Calculated properties

orthorhombic cesium tin tribromide (space group No. 62); r2SCAN+rVV10, averaged at 300 K; mean hole mass 0.11 mₑ
HfAuAl (space group No. 62); a learned potential, Reuss's bound at 300 K, on a structure that the potential relaxed and DFT didn't; Reuss bulk modulus at 300 K by a learned potential 142.6 GPa
NaBP2O7 (space group No. 54); r2SCAN+rVV10; volume 13.7 Å³/atom
K2Pb(OH)6 (space group R-3); r2SCAN+rVV10; depth of the polar well 0.0 meV per atom; barrier to reversing the polarisation 0.0 meV per atom